formula	symmetry	functional	result
BaCuF5	Immm	r2SCAN	Ba RMS displacement per axis at 298 K 0.108 Å; Cu RMS displacement per axis at 298 K 0.099 Å; F RMS displacement per axis at 298 K 0.137 Å
Ti2VO6	Pnnm	r²SCAN+U	Ti RMS displacement per axis at 298 K 0.070 Å; V RMS displacement per axis at 298 K 0.075 Å; O RMS displacement per axis at 298 K 0.073 Å
spinel MnFe2O4	-	r²SCAN+U	Mn RMS displacement per axis at 298 K 0.073 Å; Fe RMS displacement per axis at 298 K 0.070 Å; O RMS displacement per axis at 298 K 0.074 Å
Be2Sn2AsP3	C2	r2SCAN	Be RMS displacement per axis at 298 K 0.093 Å; Sn RMS displacement per axis at 298 K 0.082 Å; As RMS displacement per axis at 298 K 0.081 Å; P RMS displacement per axis at 298 K 0.081 Å
BaCu(CO3)F2	Pbcm	r2SCAN	Ba RMS displacement per axis at 298 K 0.095 Å; Cu RMS displacement per axis at 298 K 0.088 Å; C RMS displacement per axis at 298 K 0.083 Å; O RMS displacement per axis at 298 K 0.099 Å; F RMS displacement per axis at 298 K 0.124 Å
La6Sb4O12Te3	Fd-3m	r2SCAN	La RMS displacement per axis at 298 K 0.079 Å; Sb RMS displacement per axis at 298 K 0.080 Å; O RMS displacement per axis at 298 K 0.091 Å; Te RMS displacement per axis at 298 K 0.109 Å
TiNiGe	Pnma	r2SCAN	Ti RMS displacement per axis at 298 K 0.068 Å; Ni RMS displacement per axis at 298 K 0.070 Å; Ge RMS displacement per axis at 298 K 0.065 Å
Ba2GaBiO	P21/m	r²SCAN+rVV10	Ba RMS displacement per axis at 298 K 0.112 Å; Ga RMS displacement per axis at 298 K 0.113 Å; Bi RMS displacement per axis at 298 K 0.108 Å; O RMS displacement per axis at 298 K 0.117 Å
HoPt2In	P63/mmc	r2SCAN	Ho RMS displacement per axis at 298 K 0.080 Å; Pt RMS displacement per axis at 298 K 0.083 Å; In RMS displacement per axis at 298 K 0.088 Å
cotunnite-type SrH2	Pnma	r2SCAN	Sr RMS displacement per axis at 298 K 0.097 Å; H RMS displacement per axis at 298 K 0.167 Å
BaSm2O4	Pnma	r2SCAN	Ba RMS displacement per axis at 298 K 0.085 Å; Sm RMS displacement per axis at 298 K 0.069 Å; O RMS displacement per axis at 298 K 0.087 Å
CaY2O4	Pnma	r2SCAN	Ca RMS displacement per axis at 298 K 0.093 Å; Y RMS displacement per axis at 298 K 0.066 Å; O RMS displacement per axis at 298 K 0.084 Å
Ti2AlN	R3m	r2SCAN	Ti RMS displacement per axis at 298 K 0.054 Å; Al RMS displacement per axis at 298 K 0.079 Å; N RMS displacement per axis at 298 K 0.060 Å
FeCrO3	R-3	r²SCAN+U	Fe RMS displacement per axis at 298 K 0.062 Å; Cr RMS displacement per axis at 298 K 0.054 Å; O RMS displacement per axis at 298 K 0.066 Å
EuIBr	Pnma	r²SCAN+rVV10	Eu RMS displacement per axis at 298 K 0.122 Å; I RMS displacement per axis at 298 K 0.121 Å; Br RMS displacement per axis at 298 K 0.117 Å
NaGdCl4	P-1	r²SCAN+rVV10	Na RMS displacement per axis at 298 K 0.164 Å; Gd RMS displacement per axis at 298 K 0.111 Å; Cl RMS displacement per axis at 298 K 0.143 Å
Ba3SrRhO6	R-3c	r2SCAN	Ba RMS displacement per axis at 298 K 0.083 Å; Sr RMS displacement per axis at 298 K 0.079 Å; Rh RMS displacement per axis at 298 K 0.062 Å; O RMS displacement per axis at 298 K 0.089 Å
CaBiGaB2O7	Cmm2	r2SCAN	Ca RMS displacement per axis at 298 K 0.078 Å; Bi RMS displacement per axis at 298 K 0.082 Å; Ga RMS displacement per axis at 298 K 0.063 Å; B RMS displacement per axis at 298 K 0.069 Å; O RMS displacement per axis at 298 K 0.081 Å
AgMgF6	P-1	r2SCAN	Ag RMS displacement per axis at 298 K 0.083 Å; Mg RMS displacement per axis at 298 K 0.097 Å; F RMS displacement per axis at 298 K 0.120 Å
Mg3SbN	Pm-3m	r2SCAN	Mg RMS displacement per axis at 298 K 0.092 Å; Sb RMS displacement per axis at 298 K 0.074 Å; N RMS displacement per axis at 298 K 0.074 Å
Sr2FeO3	Immm	r²SCAN+U	Sr RMS displacement per axis at 298 K 0.076 Å; Fe RMS displacement per axis at 298 K 0.072 Å; O RMS displacement per axis at 298 K 0.089 Å
CaPdTeO6	P-31c	r2SCAN	Ca RMS displacement per axis at 298 K 0.081 Å; Pd RMS displacement per axis at 298 K 0.060 Å; Te RMS displacement per axis at 298 K 0.061 Å; O RMS displacement per axis at 298 K 0.083 Å
MgGa2Te4	I-4	r²SCAN+rVV10	Mg RMS displacement per axis at 298 K 0.132 Å; Ga RMS displacement per axis at 298 K 0.120 Å; Te RMS displacement per axis at 298 K 0.118 Å
SrNi2Fe(PO4)3	Imma	r²SCAN+U	Sr RMS displacement per axis at 298 K 0.089 Å; Ni RMS displacement per axis at 298 K 0.070 Å; Fe RMS displacement per axis at 298 K 0.064 Å; P RMS displacement per axis at 298 K 0.062 Å; O RMS displacement per axis at 298 K 0.080 Å
Nb4N5	I4/m	r2SCAN	Nb RMS displacement per axis at 298 K 0.060 Å; N RMS displacement per axis at 298 K 0.062 Å
NiGa(BO3)2	P-1	r²SCAN+U	Ni RMS displacement per axis at 298 K 0.054 Å; Ga RMS displacement per axis at 298 K 0.061 Å; B RMS displacement per axis at 298 K 0.064 Å; O RMS displacement per axis at 298 K 0.068 Å
YCrTeO6	P-31c	r²SCAN+U	Y RMS displacement per axis at 298 K 0.067 Å; Cr RMS displacement per axis at 298 K 0.059 Å; Te RMS displacement per axis at 298 K 0.054 Å; O RMS displacement per axis at 298 K 0.075 Å
β-K2Te2	P63/mmc	r²SCAN+rVV10	K RMS displacement per axis at 298 K 0.178 Å; Te RMS displacement per axis at 298 K 0.169 Å
MnTa2O6	P42/mnm	r²SCAN+U	Mn RMS displacement per axis at 298 K 0.079 Å; Ta RMS displacement per axis at 298 K 0.068 Å; O RMS displacement per axis at 298 K 0.077 Å
Hg2GeSe4	I-4	r²SCAN+rVV10	Hg RMS displacement per axis at 298 K 0.157 Å; Ge RMS displacement per axis at 298 K 0.106 Å; Se RMS displacement per axis at 298 K 0.118 Å
FeSO3	R-3	r²SCAN+U	Fe RMS displacement per axis at 298 K 0.093 Å; S RMS displacement per axis at 298 K 0.084 Å; O RMS displacement per axis at 298 K 0.103 Å
AgCuIn2S4	I-4	r2SCAN	Ag RMS displacement per axis at 298 K 0.165 Å; Cu RMS displacement per axis at 298 K 0.142 Å; In RMS displacement per axis at 298 K 0.112 Å; S RMS displacement per axis at 298 K 0.112 Å